DFT results

* PbMo3B4O12 [#5]: r2SCAN+U first-neighbor distance r(B–O) 1.34 Å, first-neighbor distance r(Mo–O) 1.99 Å, first-neighbor distance r(Pb–O) 2.50 Å
* V2CrMn [Fm-3m]: r²SCAN first-neighbor distance r(V–Cr) 2.54 Å, first-neighbor distance r(V–Mn) 2.54 Å
* Sc3ZrC2Se2 [P3m1]: r²SCAN first-neighbor distance r(Sc–C) 2.33 Å, first-neighbor distance r(Zr–C) 2.33 Å, first-neighbor distance r(Sc–Se) 2.73 Å, first-neighbor distance r(Zr–Se) 2.77 Å
* PaOICl [R3m]: r2SCAN+rVV10 first-neighbor distance r(Pa–O) 2.23 Å, first-neighbor distance r(O–Cl) 2.97 Å, first-neighbor distance r(Pa–I) 3.26 Å
* RbLiIrCl6 (rubidium lithium iridium chloride) [#149]: r2SCAN+rVV10 first-neighbor distance r(Ir–Cl) 2.33 Å, first-neighbor distance r(Li–Cl) 2.51 Å, first-neighbor distance r(Rb–Cl) 3.23 Å
* Ni4Sb (nickel antimonide) [#87]: r²SCAN closest Ni–Ni contact distance 2.46 Å, first-neighbor distance r(Ni–Sb) 2.56 Å
* Zr3Ir2 [P-3m1]: r²SCAN first-neighbor distance r(Zr–Ir) 2.77 Å
* BaYF5 (barium yttrium fluoride) [#2]: r²SCAN first-neighbor distance r(Y–F) 2.16 Å, first-neighbor distance r(Ba–F) 2.48 Å